First-principles data

Calculations on the (100) surface of GaIn$_2$NAs$_2$ [#119] (6.0 Å slab) with PBE yield a surface formation energy of 0.59 J/m^2. With PBEsol, we obtain for the (010) surface of In$_2$GaAlP$_4$ [#8] (10.0 Å slab) an EA of 4.02 eV. Calculations on the (11$\bar{2}$0) surface of InGaSb$_2$ [#156] (8.9 Å slab) with LDA yield an ionisation energy of 4.91 eV. With LDA, we obtain for Fe2AlO4 spinel [Fd-3m] a D(E) averaged from about 0.4 eV below to about 0.4 eV above E$_F$ of 0.481 states/eV per atom, a spin polarisation of the electronic states near the Fermi level of -55.63 % and a maximum site-projected spin moment of 3.622 Bohr magnetons. Calculations on PtPdSi$_2$ [#31] with PBEsol yield a cell length a of 3.559 Å, a b lattice parameter of 5.544 Å, a c-axis length of 5.967 Å, a ρ of 10.09 g/cm^3, a mean nearest-neighbour distance of 2.423 Å and a shortest nearest-neighbor distance of 2.414 Å. With PBEsol, we obtain for the (11-20) surface of MgZnTe2 [P3m1] (6.6 Å film) a surface formation energy of 0.32 J/m^2. Calculations on the (010) surface of NbW$_2$Mo$_3$ [#35] (9.0 Å slab) with r²SCAN yield a D(E) averaged from about 0.2 eV below to about 0.2 eV above E$_F$ of 0.782 states/eV per atom. With PW91, we obtain for Mn incorporated on the Cu sublattice (Mn$_{\mathrm{Cu}}$) in SrCuP [#194] (1 out of 8) a D(E) averaged from about 0.4 eV below to about 0.4 eV above E$_F$ of 0.236 states/eV per atom, a spin polarisation of the electronic states near the Fermi level of -23.65 %, a net spin magnetisation per cell of 4.033 Bohr magnetons and a maximum site-projected spin moment of 3.393 Bohr magnetons. With PBEsol, we obtain for a slab model of the (110) surface of In (thickness of about 15 Å, with substitution of the outermost In by Sn) a work function φ of 4.17 eV. With PBEsol, we obtain for a slab model of the (11$\bar{2}$0) surface of HfB$_2$ (thickness of about 8 Å, with substitution of the outermost Hf by Sc) a D(E) averaged from about 0.2 eV below to about 0.2 eV above E$_F$ of 0.384 states/eV per atom. Calculations on Ta incorporated on the Zr sublattice (Ta$_{\mathrm{Zr}}$) in ZrV$_2$ [#141] (doped with 12.5% tantalum and biaxially strained by +2.4% in the (001) plane) with LDA (VWN) yield a D(E) averaged from about 0.4 eV below to about 0.4 eV above E$_F$ of 1.676 states/eV per atom. With PBE, we obtain for the (010) surface of W$_3$Ge$_2$Si$_4$ [#42] (13.8 Å slab) a work function φ of 4.30 eV.